When the reaction O-H* + TiF4 → O-TiF3* + HF (first ligand exchange) on hydroxylated α-Al2O3(0001), with 15.3 bridging OH per nm² (1.37 nm² cell) is calculated with HSE06-D3(BJ)//r²SCAN+rVV10, the calculated E_LUMO − E_HOMO of the thin slab before the step (surface states counted) is 5.65 eV, the E_HOMO (slab, vs. vacuum, before reaction) is -6.33 eV, the lowest unoccupied energy level of the starting slab with respect to vacuum is -0.68 eV, the calculated electronic gap of the thin slab model with its surface states in the TS structure is 5.03 eV, the calculated thin-slab band gap with surface states for the product surface after any gaseous product has desorbed is 5.34 eV and the vacuum-aligned highest occupied eigenvalue of the slab in the final state without any gas-phase product is -7.58 eV.
We ran HSE06-D3(BJ)//r²SCAN+rVV10 on the etch step (*Si)(*SiF)2SiF + H(g) → Si-H-Si, with the radical bridging the two atoms whose bond has parted (H• breaking the Si-Si chain bond) on Si(110), with one F on each top Si atom (1.25 nm² cell) (remark: its electronic state is in doubt; its k-points omit Γ, so the gap may be too wide) and found that its calculated E_LUMO − E_HOMO of the reacted thin slab (surface states counted, any gas product removed) is 0.41 eV, its vacuum-aligned highest occupied level of the product slab, free of gaseous products is -5.31 eV and its lowest unoccupied orbital energy ε_LUMO of the slab relative to E_vac (post-step, any volatile product removed) is -4.91 eV.